According to r2SCAN meta-GGA, Ni$_{14}$GeAs in P4/mmm has a plasma frequency of 3.50 eV, a root-mean-square Fermi velocity of 2.25 ×10⁵ m/s, a product of resistivity and mean free path of 11.7 ×10⁻¹⁶ Ω m², a lowest plasma frequency ω$_{p}$ of 3.33 eV, a highest plasma frequency ω$_{p}$ in any direction of 3.58 eV and a product of resistivity and electron mean free path along the most favourable axis of 11.4 ×10⁻¹⁶ Ω m². At the r2SCAN meta-GGA level, Sc$_{2}$VInN in P4/mmm shows a plasma frequency of 2.34 eV, a root-mean-square Fermi velocity of 3.10 ×10⁵ m/s, a product of resistivity and mean free path of 28.7 ×10⁻¹⁶ Ω m², a lowest plasma frequency ω$_{p}$ of 2.32 eV, a highest plasma frequency ω$_{p}$ in any direction of 2.39 eV and a product of resistivity and electron mean free path along the most favourable axis of 25.7 ×10⁻¹⁶ Ω m². At the r2SCAN meta-GGA level, La2Pd3InAl4 in P-4m2 shows a plasma frequency of 3.94 eV, a root-mean-square Fermi velocity of 4.64 ×10⁵ m/s, a product of resistivity and mean free path of 15.5 ×10⁻¹⁶ Ω m², a lowest plasma frequency ω$_{p}$ of 2.56 eV, a highest plasma frequency ω$_{p}$ in any direction of 4.48 eV and a product of resistivity and electron mean free path along the most favourable axis of 12.0 ×10⁻¹⁶ Ω m². At the r2SCAN meta-GGA level, CaLaAuSi3 in #69 shows a plasma frequency of 3.03 eV, a root-mean-square Fermi velocity of 4.15 ×10⁵ m/s, a product of resistivity and mean free path of 23.9 ×10⁻¹⁶ Ω m², a lowest plasma frequency ω$_{p}$ of 2.62 eV, a highest plasma frequency ω$_{p}$ in any direction of 3.67 eV and a product of resistivity and electron mean free path along the most favourable axis of 16.8 ×10⁻¹⁶ Ω m². According to r2SCAN meta-GGA, Y$_{2}$MgCu$_{2}$ in P4/mbm has a plasma frequency of 4.02 eV, a root-mean-square Fermi velocity of 3.52 ×10⁵ m/s, a product of resistivity and mean free path of 11.9 ×10⁻¹⁶ Ω m², a lowest plasma frequency ω$_{p}$ of 4.00 eV, a highest plasma frequency ω$_{p}$ in any direction of 4.06 eV and a product of resistivity and electron mean free path along the most favourable axis of 11.1 ×10⁻¹⁶ Ω m². At the r2SCAN meta-GGA level, Mg3PdAg2 in P-3m1 shows a plasma frequency of 7.80 eV, a root-mean-square Fermi velocity of 11.4 ×10⁵ m/s, a product of resistivity and mean free path of 9.49 ×10⁻¹⁶ Ω m², a lowest plasma frequency ω$_{p}$ of 7.61 eV, a highest plasma frequency ω$_{p}$ in any direction of 7.89 eV and a product of resistivity and electron mean free path along the most favourable axis of 9.27 ×10⁻¹⁶ Ω m². According to r2SCAN meta-GGA, Nb$_{2}$RuB$_{2}$ in P4/mbm has a plasma frequency of 4.30 eV, a root-mean-square Fermi velocity of 4.16 ×10⁵ m/s, a product of resistivity and mean free path of 12.0 ×10⁻¹⁶ Ω m², a lowest plasma frequency ω$_{p}$ of 3.94 eV, a highest plasma frequency ω$_{p}$ in any direction of 4.95 eV and a product of resistivity and electron mean free path along the most favourable axis of 8.61 ×10⁻¹⁶ Ω m². According to r²SCAN+U, Pu$_{2}$HBr$_{3}$ in C2/m has a plasma frequency of 0.26 eV, a root-mean-square Fermi velocity of 0.30 ×10⁵ m/s, a product of resistivity and mean free path of 247 ×10⁻¹⁶ Ω m², a lowest plasma frequency ω$_{p}$ of 0.14 eV, a highest plasma frequency ω$_{p}$ in any direction of 0.38 eV and a product of resistivity and electron mean free path along the most favourable axis of 124 ×10⁻¹⁶ Ω m².